First-principles data

Task: estimate the r²SCAN on HSE06 geometries result for interstitial vanadium (V, which isn't a vacancy) in diamond-cubic Ge (Fd-3m) (at the measured lattice, charge +1, spin 2, about Td symmetry, nucleus: Ge with 4 Ge at 2.45 to 2.51 Å and 1 V at 2.85 Å, 2.85 Å from the atom with the most spin, mean of 6 alike) (remark: a mean over unlike nuclei or directions; the isotropic part lacks core polarization).
Answer: isotropic ⁷³Ge hyperfine constant -0.27 MHz and ⁷³Ge anisotropic hf coupling A_aniso (A∥ = A_iso + 2A_aniso) -0.98 MHz

Q: What does HSE06 give for interstitial Cl in ferroelectric LiNbO3 (R3c) (with the pure elements as reservoirs) (remark: a lower state may be missing; not checked against measurements)?
A: The formation energy at the VBM for charge state -1 is 7.09 eV.